Calculated properties

At the r2SCAN+rVV10 level, the TiN/o-Hf0.5Zr0.5O2/TiN stack in short circuit ((001)-oriented Pca2_1 film, Ti-terminated (111) electrodes) (8 cation planes thick, ordered alloy, rock-salt TiN strained to fit the film, abrupt single-domain model, polarization counted from cubic fluorite, polarized from bottom to top, with one added O atom between cation planes 3 and 4 from the bottom, one per 79 Å², neutral cell, planes counted from the interface that the polarization points away from) (remark: not checked against measurements; the film became distorted at an interface) shows a change in band position relative to the Fermi level in cation plane 1 on introducing the defect of 0.12 eV, a change in band position relative to the Fermi level in cation plane 2 on introducing the defect of 0.39 eV, a change in band position relative to the Fermi level in cation plane 3 on introducing the defect of 0.60 eV, a change in band position relative to the Fermi level in cation plane 4 on introducing the defect of 0.62 eV, a change in band position relative to the Fermi level in cation plane 5 on introducing the defect of 0.56 eV and a change in band position relative to the Fermi level in cation plane 6 on introducing the defect of 0.42 eV.